Crystal & Space group & Case & Method & Remark & Result \\
\hline
tetragonal CaGeIr2Si & P4/nmm & (100)-oriented surface, 8.3-Å-thick slab & r2SCAN & - & surface energy 1.4 J/m² \\
tetragonal AsF5ORb2 & I4mm & (100)-oriented surface, 5.9-Å-thick slab & PBEsol & - & ionisation energy 6.3 eV \\
La2Cu2AsP & C2/m & - & PET-OMat-S (machine-learned potential) & - & bulk modulus K 90 GPa \\
rhombohedral GaInO4Zn & R3m & manganese on the gallium site, on 1 of 4 sublattice sites & HSE06 & - & length of lattice vector a 3.324 Å; lattice parameter c 25.63 Å; average nearest-neighbor distance at the 5-coordinate dopant site 1.942 Å; lattice volume change on a per-atom basis 0.224 % \\
tetragonal Bi4Ni & P4/nbm & - & SevenNet-0 (machine-learned potential) & without LO-TO splitting & highest-frequency Γ mode without LO–TO splitting 125 cm⁻¹ \\
cubic Al16Ir7Ti6 & Fm-3m & mercury on the aluminum site (13-fold site), on 1 of 16 sublattice sites & HSE06 & - & density of electronic states g(E) within roughly 0.4 eV on either side of the Fermi level 0.433 states/eV per atom \\
PdNi2Al3 & P4/mmm & (110) surface, 4.1 Å film & HSE06 & - & density of electronic states g(E) within roughly 0.2 eV on either side of the Fermi level 0.409 states/eV per atom \\
tetragonal TaW6 & I4/mmm & (001)-oriented surface, 11.1-Å-thick slab & r2SCAN-L & - & density of electronic states g(E) within roughly 0.2 eV on either side of the Fermi level 1.041 states/eV per atom \\
Ga3Al2N2P3 & Cm & - & PET-OMAD-S (machine-learned potential) & - & wavenumber of the lowest-lying optical phonon at the Brillouin zone centre (negative if imaginary) 92.24 cm⁻¹ \\
orthorhombic LuS3Y & Cmcm & (110)-oriented surface, 10.7-Å-thick slab & PBEsol & - & surface energy 1.1 J/m² \\
orthorhombic CoNbNiRu & Pmmm & neutral niobium on the cobalt site, supercell size: 32 atoms & PBEsol & - & mean outward relaxation of the nearest neighbours around the defect 0.077 Å; maximum displacement of a host atom from its unrelaxed position 0.158 Å \\
cubic CoGaRuV & F-43m & (110)-oriented surface, 8.2-Å-thick slab & r2SCAN & doubtful & surface energy 2.3 J/m² \\
monoclinic Ga4O8Si & C2/m & (001)-oriented surface, 15.1-Å-thick slab & TM & doubtful: it includes the strain energy of another functional's geometry & surface energy 1.7 J/m² \\
double perovskite La2LiO6Ru & - & neutral hydrogen interstitial defect, supercell size: 40 atoms & r2SCAN+D3(BJ) & not the ground state & total spin moment per cell 11 μ_B; largest local magnetic moment (spin contribution) 1.717 μ_B \\
NiCu7 & P2/m & neutral Cu vacancy (site 4 of 5), 32-atom cell, Ni-rich & HSE06 & doubtful: it includes the strain energy of another functional's geometry & formation energy 1.1 eV \\
Mn6Co5Ni & Immm & (001) surface, 12.0 Å film & PBEsol & - & density of electronic states g(E) within roughly 0.2 eV on either side of the Fermi level 1.077 states/eV per atom; electron spin polarization in an energy window around EF 33.34 %; largest local magnetic moment (spin contribution) 3.314 μ_B \\